Computed values

Crystal  Space group  Case  Functional  Remark  Result
Ag<sub>3</sub>NO<sub>3</sub>Se  R3c, rhombohedral  Bi-on-Se substitution, 1 in 4  r²SCAN  -  lattice constant a 8.504 Å; lattice constant c 11.60 Å; mean distance from the doped site to its 4 nearest neighbours 2.055 Å; change in volume per atom 1.391 %
MgRuAs (magnesium ruthenium arsenide)  P-62m, hexagonal  neutral Ru vacancy defect, 54-atom cell  GGA-PBEsol  -  density of states within about 0.4 eV of the Fermi level 0.510 states/eV per atom
YFe<sub>6</sub>Ga<sub>6</sub> intermetallic  Immm, orthorhombic  neutral Fe vacancy defect (site 1 of 2), 26-atom cell  HSEsol  -  density of states within about 0.4 eV of the Fermi level 0.367 states/eV per atom; spin polarisation near the Fermi level -13.75 %; net spin moment of the cell 28.12 μB; largest spin moment on one atom 2.890 μB
Zn<sub>2</sub>CdTe<sub>3</sub> (zinc cadmium telluride)  Cmc2<sub>1</sub>, orthorhombic  (100) surface plane, 13.1 Å film  r²SCAN  -  electron affinity 3.44 eV
SrPd<sub>2</sub>P<sub>4</sub> (strontium palladium phosphide)  -  (100)-cut slab, about 10 Å thick (on the ordered crystal's own axes)  vdW-DF-cx  -  density of states within about 0.2 eV of the Fermi level 0.172 states/eV per atom
TiRhCuAl intermetallic  F-43m, cubic  Ga-on-Al substitution, 1 in 8  HSE06  -  density of states within about 0.4 eV of the Fermi level 0.558 states/eV per atom
Mg<sub>2</sub>SeTe(11-20) surface  R-3m, rhombohedral  10.0 Å film  GGA-PBEsol  -  surface energy 0.68 J/m2
TlGeSbBr<sub>6</sub>  P312, trigonal  neutral interstitial O, 27-atom cell, from the pure elements  MACE-MPA-0+D3(BJ) (machine-learned potential)  -  formation energy 1.50 eV
Sc2InN3  C2/c  (010) surface, 4.8 Å film  HISS  -  ionization energy 4.68 eV
Co<sub>3</sub>Ag<sub>2</sub>Al intermetallic  C2/m, monoclinic  -  SOGGA  -  net magnetic moment 0.76 μB/atom
Cu2ZnSnS4  I-4  Pb substituting for Zn, 1 in 4  r2SCAN+rVV10  -  substitution energy 1.95 eV
CdI2-type HfTe<sub>2</sub>  -  Zr-on-Hf substitution, 1 in 9  r2SCAN+D3(BJ)  -  substitution energy -0.23 eV
GdNbO<sub>4</sub> (gadolinium niobium oxide)  C2/c, monoclinic  Te-on-Nb substitution, 1 in 4  r²SCAN  -  net spin moment of the cell 29 μB; largest spin moment on one atom 6.940 μB
Lu<sub>4</sub>Zr<sub>3</sub>O<sub>12</sub> (lutetium zirconium oxide)  P-1, triclinic  vanadium-on-Zr substitution (site 2 of 2), 1 in 6  RS-DDH  doubtful  theoretical widest gap near the Fermi level 3.750 eV
W2NiIr3Co2  Pm  -  GGA-PBEsol  -  volume 13.0 Å³/atom
In<sub>2</sub>Ga<sub>3</sub>N<sub>5</sub> (indium gallium nitride)  Imm2, orthorhombic  neutral Ga on the In site, 30-atom cell, from the pure elements  GGA-PBEsol  -  formation energy -1.10 eV
LiNa<sub>3</sub>B<sub>4</sub>C<sub>4</sub>  P-6m2, hexagonal  -  GGA-PBEsol  -  bulk modulus 143 GPa
CsTaP2O8  C2/m  -  GGA-PBEsol  -  volume 16.9 Å³/atom
kotulskite (PdTe)  P6<sub>3</sub>/mmc, hexagonal  Na-on-Pd substitution, 1 in 16  HSE12s  -  density of states within about 0.4 eV of the Fermi level 0.425 states/eV per atom
HfS2Se2Ta  P3m1  Te substitutional on S (Te_{S}) (next to 3 Hf), substituted fraction x = 1/8  rev-vdW-DF2  doubtful: it includes the strain energy of another functional's geometry  substitution energy 1.77 eV
Cd<sub>2</sub>HgTe<sub>3</sub> (cadmium mercury telluride)  Cmc2<sub>1</sub>, orthorhombic  (110) surface plane, 13.8 Å film  HSE06  -  surface energy 0.15 J/m2
Ag<sub>4</sub>Zn<sub>3</sub> intermetallic  I4/mmm, tetragonal  neutral Zn vacancy defect (next to 8 Ag and 4 Zn), 35-atom cell, Zn-rich  HSE06  doubtful: it includes the strain energy of another functional's geometry  formation energy 0.52 eV
ReOF<sub>2</sub>  -  neutral Re vacancy defect in a sheet, 32-atom cell  GGA-PBEsol  doubtful  work function 7.00 eV
SrCa<sub>3</sub>Zn<sub>2</sub> intermetallic  P4mm, tetragonal  (110) surface plane, 5.3 Å film  optPBE-vdW  -  work function 2.93 eV
LaYGaAl intermetallic  F-43m, cubic  Zn-on-Al substitution, 1 in 16  MACE-MPA-0 (machine-learned potential)  -  substitution energy 0.05 eV
Ru<sub>4</sub>FeAl<sub>3</sub> intermetallic  P4/mmm, tetragonal  Co-on-Fe substitution, 1 in 4  MACE-MPA-0 (machine-learned potential)  -  substitution energy 0.66 eV
LaIrAl<sub>3</sub> intermetallic  -  (100)-cut slab, about 9 Å thick  HISS+SOC  -  work function 3.87 eV
InGa<sub>5</sub>AlAs<sub>7</sub> (indium gallium aluminum arsenide)  R3m, rhombohedral  neutral Ga vacancy defect (site 1 of 5), 42-atom cell, from the pure elements  AM05  doubtful: it includes the strain energy of another functional's geometry  formation energy 3.43 eV
YTiNbIr<sub>2</sub> intermetallic  I-4m2, tetragonal  (100) surface plane, 8.6 Å film  HSE06  -  density of states within about 0.2 eV of the Fermi level 0.740 states/eV per atom
ZrPtZn<sub>2</sub> intermetallic  F-43m, cubic  (110) surface plane, 4.5 Å film  r2SCAN+SOC  -  work function 4.12 eV
NaLiTe (sodium lithium telluride)  Pnma, orthorhombic  (001) surface plane, 8.3 Å film  vdW-DF2  doubtful: it includes the strain energy of another functional's geometry  surface energy 0.39 J/m2
Ni<sub>3</sub>Pd<sub>3</sub>Ge<sub>2</sub>Si  P31m, trigonal  -  GGA-PBEsol  -  density of states within about 0.4 eV of the Fermi level 0.303 states/eV per atom